[rev-vdW-DF2] AlH3I adsorbed on Cu(111) (remark: a bond is so stretched that an adsorbate may be little more than its pieces; some starts fell apart, so it may be short-lived): shortest bond from adsorbate Al to surface Cu = 2.42 Å, shortest bond from adsorbate H to surface Cu = 1.64 Å, shortest bond from adsorbate I to surface Cu = 2.83 Å, longest Al-H bond length within the adsorbate = 1.76 Å, Al-I bond length within the adsorbate = 2.79 Å